First-principles data

Compound, Case, Theory, Remark, Result
Si(OEt)4 adsorbed on α-cristobalite SiO2(101) with 4.9 Si-CH3 per nm², "undissociated, 0.61 molecules/nm²", RPBE-D3//r2SCAN+rVV10, not checked against measurements, E_ads (negative for stable adsorption) -0.65 eV
fluorinated α-Al₂O₃(0001) (15.3 bridging F/nm²) with adsorbed SiF₄, "undissociated, 0.73 molecules/nm²", rev-vdW-DF2//r2SCAN+rVV10, not checked against measurements, E_ads (negative for stable adsorption) -0.18 eV
Si(100)-(2×1) with one H on each dimer atom and adsorbed SF₄, "undissociated, 0.85 molecules/nm²", rev-vdW-DF2//r2SCAN+rVV10, "not checked against measurements; at best metastable, as a reacted form is lower in r2SCAN+rVV10", E_ads (negative for stable adsorption) -0.25 eV
atomic Cl adsorbed on amorphous HfO2 with 6.7 OH per nm², coverage 0.84 per nm², r2SCAN+rVV10, "not checked against measurements; one small patch, and a learned potential made the glass", E_ads (negative for stable adsorption) -1.58 eV; adsorption energy using one-half the total energy of free Cl₂ as the zero -0.28 eV
SiH₂F₂/Mo(110) adsorption system, -, r2SCAN+rVV10//rev-vdW-DF2, "the same calculation in rev-vdW-DF2 missed its lab check; some starts fell apart, so it may be short-lived", "adsorption energy (negative values indicate binding) -2.43 eV; formation energy referenced to gas-phase HF, SiH₄ and H₂ -5.04 eV"